DFT results

1. Co2ZnSn4 (R-3m), (10-11) surface, 7.2 Å film: DFT (r2SCAN) workfunction 4.50 eV
2. Mg2Sc2Au3Zn (P-4m2, no. 115), Ag(Mg), 1 in 8: DFT (r2SCAN) substitution energy 0.73 eV
3. CdTe, Ni(Cd), 1 in 16: DFT (r2SCAN) substitution energy 1.72 eV
4. EuCuSb (P6_3/mmc, no. 194), Ge(Sb), 1 in 8: DFT (PBEsol) unit-cell edge length a 4.405 angstrom, unit-cell edge length c 8.157 angstrom, avg. dopant–NN distance (3 neighbors) 2.420 angstrom, relative change in mean atomic volume -1.534 %
5. ordered Si0.5Ge0.25Sn0.25 (P1, no. 1), Cu(i)^0, 32-atom cell, from the pure elements: DFT (r2SCAN) formation energy 1.25 eV
6. Ru5CuAl6 (Immm, no. 71), N(i)^0, 24-atom cell, from the pure elements: vdW-DF-C09 (remark: doubtful: it includes the strain energy of another functional's geometry) formation energy 0.58 eV
7. MgZrIrIn (F-43m, no. 216): DFT (r2SCAN) calculated widest band gap in the vicinity of the Fermi level 0.885 eV, calculated HOMO-LUMO gap 0.885 eV
8. BeCdSe2 (Pna2_1, no. 33), (100) face, 13.5 Å film: DFT (r2SCAN) electron affinity χ 3.68 eV
9. Pd6Au5Ag (P2/m), (001) surface, 13.7 Å film: EAM (force field) specific surface energy 1.26 J/m²
10. TiTaRuCo (Pmmm), Mn substituting for Co, 1 in 8: PBEsol+DMFT max. long-lived d moment (PM state) 1.050 μB, largest unscreened (instantaneous) d-shell local moment 1.840 μB
11. Ti5TaIn4 (P4/mmm), (101) surface, 11.7 Å film: r2SCAN+D3(BJ)-ATM near-Fermi-level density of states (DOS, window half-width ≈ 0.2 eV) 1.025 states/eV per atom
12. Cd3Hg3S5Se (P1, no. 1), Al(Hg) (site 1 of 3), 1 in 9: DFT (r2SCAN) unit-cell edge length a 4.204 angstrom, cell length b 8.407 angstrom, unit-cell edge length c 9.340 angstrom, avg. dopant–NN distance (4 neighbors) 2.288 angstrom, relative change in mean atomic volume -0.654 %
13. PdAu3In2 (C2/m, no. 12), (100) face, 11.9 Å film: DFT (r2SCAN) near-Fermi-level density of states (DOS, window half-width ≈ 0.2 eV) 0.310 states/eV per atom
14. Ge11Si (P1, no. 1), Si(Ge)^0 (site 2 of 6), 36-atom cell, Ge-rich: DFT (r2SCAN) formation energy -0.03 eV
15. LiMgH3 (R-3, no. 148), (11-20) face, 5.0 Å film: DFT (r2SCAN) calculated minimum direct band gap 3.529 eV
16. NbVMo3 (Cmcm, no. 63): DFT (PBEsol) incompressibility 244 GPa
17. W3Se4STe (Cm): GFN1-xTB (tight binding) (remark: doubtful: it relaxed to a cell whose proportions differ from the given one's by over 8%) volume 18.5 Å³/atom
18. MgCd4ZnTe6 (P3m1, no. 156): PBEsol+D3 (remark: doubtful: it includes the strain energy of another functional's geometry) ΔHf -0.33 eV/atom
19. ordered Ta1.5Nb2.5Si3 (Amm2, no. 38): SevenNet-l3i5 (machine-learned potential) transverse wave speed cT in a polycrystalline solid 2.037 km s⁻¹, θD from elastic constants 271.8 K
20. MnPdGa2 (P4/mmm), (110) surface, 7.9 Å film: DFT (PBEsol) total magnetic moment per atom 0.69 μB/atom
21. rock-salt ZnO (Fm-3m), (110) surface, 9.1 Å film: LAK (remark: doubtful: it includes the strain energy of another functional's geometry) specific surface energy 1.65 J/m²
22. Ca5Ag4Zn (P4/mmm, no. 123), (110) face, 7.8 Å film: hybrid DFT (HSE06) workfunction 2.95 eV
23. Hf7TaC6N2 (Cm, no. 8), Ta(Hf)^0 (site 6 of 7), 48-atom cell, from the pure elements: GAM (remark: doubtful: it includes the strain energy of another functional's geometry) formation energy 0.61 eV
24. BaPdO3 (P6_3mc, no. 186), (10-10) face, 14.7 Å film: hybrid DFT (HSE06) specific surface energy 0.48 J/m²
25. HfZr2TiN4 (C2/m, no. 12): DFT (r2SCAN) calculated energy gap 0.00 eV
26. RaSrCdSb2 (Cmc21): DFT (r2SCAN) unit-cell edge length a 4.892 angstrom, cell length b 19.16 angstrom, unit-cell edge length c 7.875 angstrom
27. magnesiocoulsonite (MgV2O4), Ru(Mg), 1 in 4: DFT (PBEsol) (remark: not the ground state; doubtful) unit-cell edge length a 8.369 angstrom, avg. dopant–NN distance (4 neighbors) 2.046 angstrom, relative change in mean atomic volume 0.930 %
28. Mg3MoO6 (R3, no. 146), Sb(Mg) (site 1 of 3), 1 in 21: hybrid DFT (HSE06) (remark: doubtful: it includes the strain energy of another functional's geometry) substitution energy 3.74 eV
29. MgSiO3 post-perovskite (Cmcm), (110) surface, 5.2 Å film: SevenNet-0 (machine-learned potential) specific surface energy 0.73 J/m²
30. Mg3Zn3SeO5 (R32, no. 155): PBEsol+D3 ΔHf -1.78 eV/atom
31. SrHOI (P6_3mc, no. 186), Te(I), 1 in 8: DFT (PBEsol) substitution energy 2.33 eV
32. BaAuAl6 (P4/mmm, no. 123): MS1 near-Fermi-level density of states (DOS, window half-width ≈ 0.4 eV) 0.253 states/eV per atom